Simulation summary

r2SCAN+rVV10 run on clean AlN(11-20), reaction Sc (adatom) + Al (top layer) → Sc (top layer) + Al (adatom) (incorporation of an adatom), 1.07 nm² cell finished: mean Sc–host bond length (Sc as an adatom) = 2.49 Å